{"formula": "MoO3Y", "sg": "Pnma, no. 62", "xc": "r2SCAN+U", "mean phonon frequency (Y) [cm-1]": 173, "mean phonon frequency (Mo) [cm-1]": 235, "mean phonon frequency (O) [cm-1]": 414}
{"formula": "pyrochlore-type O3PbTc", "xc": "r2SCAN meta-GGA", "mean phonon frequency (Pb) [cm-1]": 59, "mean phonon frequency (Tc) [cm-1]": 255, "mean phonon frequency (O) [cm-1]": 400}
{"formula": "fluorite-type barium dichloride", "xc": "r2SCAN+rVV10", "mean phonon frequency (Ba) [cm-1]": 86, "mean phonon frequency (Cl) [cm-1]": 145}
{"formula": "Cu4Hf3Si2", "sg": "P-62m, no. 189", "xc": "r2SCAN meta-GGA", "mean phonon frequency (Hf) [cm-1]": 122, "mean phonon frequency (Cu) [cm-1]": 173, "mean phonon frequency (Si) [cm-1]": 340}
{"formula": "AlTe2Zr6", "sg": "P-62m, no. 189", "xc": "r2SCAN meta-GGA", "mean phonon frequency (Zr) [cm-1]": 142, "mean phonon frequency (Al) [cm-1]": 307, "mean phonon frequency (Te) [cm-1]": 131}
{"formula": "ClI2Rb3", "sg": "P-3m1, no. 164", "xc": "r2SCAN+rVV10", "mean phonon frequency (Rb) [cm-1]": 71, "mean phonon frequency (I) [cm-1]": 57, "mean phonon frequency (Cl) [cm-1]": 107}
{"formula": "MgAlF6", "sg": "Fm-3m", "xc": "r2SCAN meta-GGA", "mean phonon frequency [cm-1]": 298, "Debye temperature of the mean phonon frequency [K]": 571, "widest phonon gap [cm-1]": 90, "zero point energy [meV/atom]": 55.4, "isochoric specific heat at 298 K [J/(g K)]": 0.991}
{"formula": "ordered Mg0.5Zn0.5Te", "sg": "P3m1, no. 156", "xc": "r2SCAN+rVV10", "mean phonon frequency (Mg) [cm-1]": 240, "mean phonon frequency (Zn) [cm-1]": 129, "mean phonon frequency (Te) [cm-1]": 103}
{"formula": "Rh2Se4Zn", "sg": "Fd-3m, no. 227", "xc": "r2SCAN meta-GGA", "mean phonon frequency (Zn) [cm-1]": 136, "mean phonon frequency (Rh) [cm-1]": 193, "mean phonon frequency (Se) [cm-1]": 182}
{"formula": "CoF4Rb2", "sg": "I4/mmm, no. 139", "xc": "r2SCAN+U", "mean phonon frequency (Rb) [cm-1]": 92, "mean phonon frequency (Co) [cm-1]": 221, "mean phonon frequency (F) [cm-1]": 239}
{"formula": "GaO6SbZn2", "sg": "R3, no. 146", "xc": "r2SCAN meta-GGA", "mean phonon frequency (Zn) [cm-1]": 180, "mean phonon frequency (Ga) [cm-1]": 223, "mean phonon frequency (Sb) [cm-1]": 243, "mean phonon frequency (O) [cm-1]": 460}
{"formula": "LaNOSr", "sg": "R3m, no. 160", "xc": "r2SCAN meta-GGA", "mean phonon frequency (Sr) [cm-1]": 135, "mean phonon frequency (La) [cm-1]": 130, "mean phonon frequency (O) [cm-1]": 256, "mean phonon frequency (N) [cm-1]": 343}
{"formula": "magnesium dititanate (MgTi2O5)", "sg": "Cmc2_1, no. 36", "xc": "r2SCAN meta-GGA", "mean phonon frequency (Mg) [cm-1]": 341, "mean phonon frequency (Ti) [cm-1]": 311, "mean phonon frequency (O) [cm-1]": 443}
{"formula": "GdO6SbSr2", "sg": "P2_1/c, no. 14", "xc": "r2SCAN meta-GGA", "mean phonon frequency (Sr) [cm-1]": 129, "mean phonon frequency (Gd) [cm-1]": 150, "mean phonon frequency (Sb) [cm-1]": 247, "mean phonon frequency (O) [cm-1]": 395}
{"formula": "InP3Si", "sg": "Pnma, no. 62", "xc": "r2SCAN meta-GGA", "mean phonon frequency (In) [cm-1]": 101, "mean phonon frequency (Si) [cm-1]": 346, "mean phonon frequency (P) [cm-1]": 295}
{"formula": "LiMnO5P", "sg": "P-1, no. 2", "xc": "r2SCAN+U", "mean phonon frequency (Li) [cm-1]": 311, "mean phonon frequency (Mn) [cm-1]": 343, "mean phonon frequency (P) [cm-1]": 632, "mean phonon frequency (O) [cm-1]": 515}